[r2SCAN meta-GGA] rhombohedral Sc2InAl2N5 in R-3m, at 4 GPa: change in volume = -1.689 %
[r2SCAN meta-GGA] rhombohedral Al2PSb in R3m, at 4 GPa: change in volume = -5.092 %
[r2SCAN meta-GGA] tetragonal InBN2 in P-4m2, at 3 GPa: change in volume = -1.321 %
[r2SCAN+rVV10] Ge2MnSe4 in R-3m, at 1 GPa: change in volume = -2.416 %
[r2SCAN meta-GGA] tetragonal HfAg2 in P4/nmm, at 7.5 GPa: change in volume = -5.776 %
[HSE06 hybrid DFT] trigonal ZrMn2O6 in P-31m, at 2.5 GPa (remark: not the ground state): change in volume = -1.025 %
[r2SCAN meta-GGA] tetragonal La2Pd2PBiO2 in P4mm, at 2.5 GPa: change in volume = -3.126 %
[r2SCAN meta-GGA] tetragonal Sc3InN4 in I4/mmm, at 3 GPa: change in volume = -1.419 %
[r2SCAN+rVV10] tetragonal TlF in P4/nmm, at 2 GPa: change in volume = -6.244 %
[r2SCAN meta-GGA] rhombohedral Sn3Si5 in R3m, at 8 GPa: change in volume = -8.967 %
[r2SCAN meta-GGA] Ba2SeH2 in P-3m1, at 2 GPa: change in volume = -5.376 %
[HSE06 hybrid DFT] hexagonal Na3Sb in P63/mmc, at 2 GPa: change in volume = -7.537 %
[r2SCAN meta-GGA] rhombohedral Ge4SSeTe2 in R3m, at 3 GPa: change in volume = -7.589 %
[HSE06+D3] hexagonal BBr3 in P63/m, at 3 GPa: change in volume = -26.14 %
[r2SCAN meta-GGA] rhombohedral Sn2Ge3S2Se3 in R3m, at 0.5 GPa: change in volume = -2.121 %
[HSE06 hybrid DFT] rhombohedral NiSnF6 in R-3, at 2.5 GPa: change in volume = -9.604 %
[r2SCAN meta-GGA] YCuOSe in P4/nmm, at 2.5 GPa: change in volume = -2.627 %
[HSE06 hybrid DFT] hexagonal Mg3BN3, at 8 GPa: change in volume = -6.221 %
[r2SCAN meta-GGA] hexagonal CuSnBi in P63mc, at 1 GPa: change in volume = -1.962 %
[r2SCAN meta-GGA] hexagonal ZnS in P63mc, at 5 GPa: change in volume = -5.471 %
[r2SCAN meta-GGA] ScGaAlN3 in I4mm, at 7.5 GPa: change in volume = -3.035 %
[r2SCAN meta-GGA] trigonal MgCdSSe in P3m1, at 3 GPa: change in volume = -4.832 %
[r2SCAN meta-GGA] tetragonal CrRh4CuGa2 in P4/mmm, at 2.5 GPa: change in volume = -1.134 %
[r2SCAN meta-GGA] rhombohedral GeTe, at 2 GPa: change in volume = -5.485 %